Computed values

aqueous [WO(C6H4O2)2(OH)]⁻, octahedral, singlet, ligand bound by 4 phenolic O; ligand, in any protonation state: catecholate by B3LYP-D4/C-PCM with 12 explicit outer waters → average W–O_phenol distance 2.024 Å, average W–O distance to the oxo ligands 1.753 Å, average W–OH bond length 1.878 Å, hydrogen-bond number N_HB (donor: solute, acceptor: outer waters) 1, number of hydrogen bonds donated to the solute by outer-shell water molecules 5